- FeB-type hafnium monosilicide, (001) biaxial strain, ε∥ = +1.5%, ε⊥ = 0: PBE electronic DOS in a window of about ±0.2 eV centered on the Fermi energy 0.225 states/eV per atom
- LaCu2 in P6/mmm: PBE electronic DOS in a window of about ±0.2 eV centered on the Fermi energy 0.617 states/eV per atom, average vF 5.373 10⁵ m/s